1. TiC (Fm-3m), N$_{\mathrm{i}}$ defect, most stable site, N replaces C and kicks it off its lattice site, N bonded to 6 Ti, displaced C off-lattice: DFT (r2SCAN) ħω_min of the three N normal modes (frozen host) 59 meV, N LVM energy (middle of 3 modes, fixed host) 60 meV, highest N vibrational frequency ħω in the rigid-lattice approximation 80 meV